Computed values

According to LDA, orthorhombic ordered Hf0.5Zr0.5B2 (space group Immm) (remark: doubtful: it includes the strain energy of another functional's geometry) has an excess enthalpy over a mechanical mixture of P6/mmm HfB2 and P6/mmm ZrB2 of 0.927 meV/atom.